Calculated properties

At the PBEsol on r²SCAN geometries level, Ca_i in amorphous Zn2SiO4 (averaged over the lowest-energy site in each cell) (remark: not checked against measurements; a learned potential made the glass; charge or spin leaves the guest in some cells; a charge between them is left out, as it didn't stay on the guest) shows a transition level above valence band (+2/0) of 2.26 eV. At the LAK on r²SCAN+rVV10 geometries level, O-doped 2H-WSe2 (P63/mmc) with 2.08% of Se sites substituted (6.7×10²⁰ cm⁻³) (ordered uncharged dopants in a bulk layered crystal, r2SCAN+rVV10-optimized lattice of the undoped material, spin-orbit effects ignored) (remark: not checked against measurements) shows a shift on doping of the lowest level into which the conduction band edge splits of 0.028 eV, a spectral weight of the lowest level into which the conduction band edge splits of 86 %, a shift on doping of the second-lowest level into which the conduction band edge splits of 0.125 eV and a spectral weight of the second-lowest level into which the conduction band edge splits of 10 %. At the harmonic transition-state theory on RPBE//rev-vdW-DF2 level, the reaction Al(EtCp)I* → Al(EtCp)* + I* on Al/Co-terminated CoAl(110) (remark: an adsorbate's ring lies on the surface, and has nearly left its metal; an earlier saddle may be higher) shows a log10 of the forward rate constant in s⁻¹ (200 °C) of 3.7, a log10 of the forward rate constant in s⁻¹ (300 °C) of 5.2 and a log10 of the forward rate constant in s⁻¹ (400 °C) of 6.2. According to HSE06, Cr substituting for B (CrB) in zinc blende BN (charge +1, spin 1, about Td symmetry, nucleus: Cr with 4 N at 1.77 Å, part of the defect and with the most spin) (remark: transition-metal guests' couplings missed their lab check; the orbital term is left out, and may be large) has an isotropic ⁵³Cr hyperfine coupling a of 14.0 MHz and an axial ⁵³Cr hyperfine coupling b (A∥ = a + 2b) of 0.00 MHz. According to r2SCAN, Al,H-codoped polar orthorhombic ZrO2 (Pca2₁) with Al on 6.25% of cation sites and H on 3.12% of anion sites (cell and ions relaxed to zero stress, single Zr30Al2O62H2 SQS cell, single-domain state, 1 along the long axis, 3 along P measured from the fluorite phase) (remark: not checked against measurements) has an elastic constant C11 of 328 GPa, an elastic constant C22 of 372 GPa, an elastic constant C33 of 360 GPa, an elastic constant C23 of 124 GPa, an elastic constant C13 of 98 GPa and an elastic constant C12 of 129 GPa. According to r²SCAN+rVV10, a 3-atom In cluster on 4H-SiC(0001), with one H on each top Si atom (lowest form found, unreacted with the surface) (remark: this method missed its lab check) has a binding energy per atom against isolated adatoms (positive if bound) of 0.83 eV, an energy to detach one atom as an isolated adatom of 1.26 eV and a binding energy per atom against free atoms (positive if bound) of 1.18 eV. According to RPBE ΔSCF on r²SCAN+rVV10 geometries, an N atom (bonded to C and N, and to 2 W of the surface) of intact adsorbed benzotriazole on clean W(110) (adsorbed at a surface density of 0.88 × 10¹⁴ per cm²) (remark: its lab check passed, but had no case like this) has a core-level N 1s binding energy (from the Fermi level, calibrated to one measured line) of 399.60 eV. At the transition-state theory on r²SCAN+rVV10 level, the reaction Si-N + H2 → Si-H + H-N of one molecule with one Si-N bond in Si4O5N2 glass (one representative 1.74 Å bond, attacked Si coordinated by 2 O and 2 N, leaving N by 3 Si at 115° and 126° to that bond) (remark: not checked against measurements; a learned potential made the glass; the highest of 3 saddles; rough, as the saddle's unstable mode wasn't resolved; no tunnelling or back reaction) shows a log10 of the prefactor in s⁻¹ (including the zero-point term, 25 °C) of 10.2, a log10 of the rate constant in s⁻¹ (once the molecule is beside the bond, 400 °C) of -9.5, a log10 of the rate per bond in s⁻¹ (in equilibrium with the gas at 1 bar, 400 °C) of -15.4, a log10 of the prefactor in s⁻¹ (including the zero-point term, 400 °C) of 10.9, a log10 of the rate constant in s⁻¹ (once the molecule is beside the bond, 900 °C) of -0.7 and a log10 of the rate per bond in s⁻¹ (in equilibrium with the gas at 1 bar, 900 °C) of -6.2. At the transition-state theory on PBEsol level, a single Fe adatom at an A step (with a square microfacet) of Ru(0001) (remark: the same calculation in r2SCAN+rVV10 missed its lab check on barriers) shows a rate per path of hopping on the terrace (25 °C) of 2.7e+07 s⁻¹, a rate per path of hopping on the terrace (100 °C) of 2.8e+08 s⁻¹, a rate per path of hopping on the terrace (250 °C) of 4e+09 s⁻¹ and a rate per path of hopping on the terrace (400 °C) of 1.8e+10 s⁻¹. According to r2SCAN, boron trapped by the silicon vacancy in orthorhombic TiSi2 [Cmcm] (lowest-energy Si site, B coordinated by 2 Si and 6 Ti) (remark: rough, from a coarse k-mesh) has a relaxation volume of -7.1 Å³. At the HSE06 on r²SCAN geometries level, an O atom (bonded to 1 Ga and 3 Zn at 2.03 to 2.12 Å) in amorphous Ga-Zn oxide (Ga:Zn = 1:5) (defect-free, quenched sample 6) (remark: such values missed their lab check; a learned potential made the glass) shows a quadrupole coupling C_Q of ¹⁷O of 3.19 MHz. At the HSE06 ΔSCF level, an O atom (bonded to 4 Hf at 2.17 to 2.22 Å; 3.2 Å from the defect's centre; 2.6 Å into the monoclinic HfO2 from the interface) at an O vacancy (charge +1; spin moment 1 μB; 0.8 Å into the monoclinic HfO2 from the interface) in a stack of monoclinic HfO2(001) on amorphous SiO2 (remark: atoms' shifts narrowly missed their lab check; one small model of the interface; the mean of any spin-split line) shows a core-level O 1s binding-energy shift (relative to the same atom without the defect) of 0.39 eV. At the r2SCAN level, F on O's site in amorphous In-Ga-Zn oxide (In:Ga:Zn = 1:1:4) (remark: a learned potential made the glass; not checked against measurements; the sites that gave a value needn't be typical) shows a standard deviation over sites of the Fermi level, counted upwards from the conduction band minimum, at which the ion takes two electrons and parts into a neutral O vacancy and a distant ion (charge +1) of 0.19 eV. At the DD-PBE0 on HSE06 geometries level, a Zn–Te defect pair (ZnSi–TeSi) in Si (charge +1, spin 1/2, about Cs symmetry, nucleus: Si with 4 Si at 2.36 to 2.37 Å, 3.8 Å from the atom with the most spin, mean of 2 alike) (remark: probably depends on the cell's size; the isotropic part lacks core polarization) shows an isotropic ²⁹Si hyperfine coupling a of -5.73 MHz and an axial ²⁹Si hyperfine coupling b (A∥ = a + 2b) of -3.75 MHz. According to binary-encounter-Bethe (BEB) theory on G0W0 levels//ωB97X-D3(BJ), gaseous WF5(OtBu) (name: (tert-butoxo)pentafluorotungsten) (remark: not checked against measurements) has a peak total electron-impact ionization cross section of 21.7 Å² and an electron energy at the peak of the ionization cross section of 97 eV. According to RPBE//rev-vdW-DF2, W(CH3)* on Si-terminated tetragonal WSi2(112) precovered with 14.5 Si*/nm² (simulation cell of 1.24 nm² in the surface plane) (remark: the same calculation in rev-vdW-DF2 missed its lab check on clean surfaces; the surface itself rearranges; the search may have missed a lower arrangement of the layer) has a formation energy (against W(s), CH4(g) and H2(g)) of 1.36 eV and a change in adsorption energy from the clean surface (positive if weaker) of 0.31 eV.